With r2SCAN meta-GGA, we obtain for tetragonal TiIrAuZn in P4mm, no. 99 a width of the hyperbolic region of 0.00 eV and a mean imaginary part of the interband dielectric function from 800 to 2500 nm of 37.
With r2SCAN meta-GGA, we obtain for KCuTiS3 in P21/m an electron density-of-states effective mass of 2.0 m_0, a conduction-band effective DOS at room temperature of 7.1e+19 per cm³, a splitting between the lowest and second-lowest conduction bands of 0.06 eV, a hole effective mass m_p* of 1.0 m_0, a hole DOS effective mass of 2.2 m_0 and an effective density of states at the valence band edge at room temperature of 8.4e+19 per cm³.
Calculations on RbRhF6 in R-3 with r²SCAN shifted to the HSE06 gap yield a refractive index perpendicular to the c axis at 589 nm of 2.66 and a refractive index at 589 nm for light polarized along c of 2.50.
Calculations on MgTi3 in P-6m2 with r2SCAN meta-GGA yield an average net Bader charge per Mg atom of 1.21 e and an average net Bader charge per Ti atom of -0.40 e.
With r2SCAN meta-GGA, we obtain for monoclinic Hf2ON2 in Cc, no. 9 a d_NN(Hf–N) of 2.02 Å and a d_NN(Hf–O) of 2.06 Å.
Calculations on K2LiCaBr5 in Cmc21 with HSE06 hybrid DFT yield a calculated minimum direct energy gap of 5.67 eV, a calculated E_g (with SOC) of 5.52 eV and a calculated direct gap E_g,dir with spin-orbit coupling included of 5.52 eV.
With r2SCAN meta-GGA, we obtain for monoclinic Ca2BiPdO6 in P2_1/c, no. 14 a reflection dip wavelength λ_dip of 610 nm and a dip reflectivity R_dip of 22 %.
Calculations on C8H20N2O9 in C2/c with HSE06 hybrid DFT yield a calculated energy gap of 5.19 eV.
With r²SCAN+rVV10, we obtain for orthorhombic CsCdCmSe3 in Cmcm, no. 63 an energy separation to the next valence band of the same spin of 0.00 eV.
With r2SCAN meta-GGA, we obtain for hexagonal ScMo13P9 in P-6m2, no. 187 a principal EFG component V_zz at the Sc site of 0.62 ×10²¹ V/m², a Sc quadrupolar asymmetry parameter η_Q of 0.00, an absolute value of the nuclear quadrupole coupling constant of scandium of 3.32 MHz and a frequency of the uppermost Sc NQR line of 0.712 MHz.
Calculations on rhombohedral K2RuW3O12 in R-3m, no. 166 with r2SCAN meta-GGA yield a binding energy per atom relative to free atoms (SOC included) of 5.70 eV per atom.
With r2SCAN meta-GGA, we obtain for tetragonal Cu2MgSbS4 in I-42m, no. 121 a N(E_F) with SOC of 0.43 per eV per atom.
With HSE06 hybrid DFT, we obtain for tetragonal CsMg4P3 in P4/mmm, no. 123 a calculated minimum direct energy gap of 2.11 eV and a calculated E_g (with SOC) of 2.02 eV.
With r2SCAN meta-GGA, we obtain for Sr3TeO6 in R-3 an electron density-of-states effective mass of 0.46 m_0, a conduction-band effective DOS at room temperature of 7.9e+18 per cm³, a splitting between the lowest and second-lowest conduction bands of 1.80 eV, a hole effective mass m_p* of 2.8 m_0, a hole DOS effective mass of 5.8 m_0 and an effective density of states at the valence band edge at room temperature of 3.5e+20 per cm³.
With r²SCAN+U, we obtain for orthorhombic LiCu2O2 in Pnma, no. 62 a principal EFG component V_zz at the Li site of 0.127 ×10²¹ V/m², a Li quadrupolar asymmetry parameter η_Q of 0.28, an absolute value of the nuclear quadrupole coupling constant of lithium of 0.123 MHz and a frequency of the uppermost Li NQR line of 0.062 MHz.
Calculations on Hf4FeP in P4/mcc with r2SCAN meta-GGA yield an orbital-resolved DOS at E_F for Hf 5d (eV⁻¹ per Hf atom) of 0.71, an orbital-resolved DOS at E_F for Fe 3d (eV⁻¹ per Fe atom) of 0.68 and an orbital-resolved DOS at E_F for P 3p (eV⁻¹ per P atom) of 0.12.